With DFT-HSE06, we obtain for YNi₃ZnAl (P2/m) (keeping the CaNi₃ZnAl lattice) a density of states within about 0.2 eV of the Fermi level of 0.466 states/eV per atom. With mBEEF, we obtain for K₂AuCoO₄ (Pm) a largest spin moment on one atom of 1.617 μB. Calculations on SrLiCu₂ (R3̄m) with LDA+SOC (remark: doubtful: it includes the strain energy of another functional's geometry) yield a formation energy of 0.00 eV/atom. Calculations on Sc4Nb4Sn3Ge (I4mm) with DFT-r2SCAN yield a lowest optical phonon at the zone centre (negative if imaginary) of 83.27 cm⁻¹.